Calculated properties

We ran PBEsol on HSE06 geometries on a pair made of a magnesium-on-aluminum substitution and an oxygen monovacancy in corundum (Al₂O₃) (charge 0, spin 1/2, about C1 symmetry, nucleus: O with 4 Al at 1.87 to 1.99 Å, 1.94 Å from the atom with the most spin) and found that its isotropic ¹⁷O hyperfine coupling a is -17.2 MHz, its axial ¹⁷O hyperfine coupling b (A∥ = a + 2b) is -4.38 MHz, its quadrupole coupling eQVzz/h of ¹⁷O is 1.72 MHz and its net spin on the atom (in its Voronoi cell) is 0.036 electrons. When an isolated pair of neutral Zn and Lu atoms (lowest electronic state found, relative to the separate atoms) is calculated with scalar-relativistic CCSD(T) (remark: not checked against measurements), the interaction energy (1.5 Å apart) is 18.66 eV, the interaction energy (1.6 Å apart) is 12.97 eV, the interaction energy (1.8 Å apart) is 6.543 eV, the interaction energy (2.2 Å apart) is 1.357 eV, the interaction energy (2.4 Å apart) is 0.358 eV and the interaction energy (2.6 Å apart) is -0.117 eV.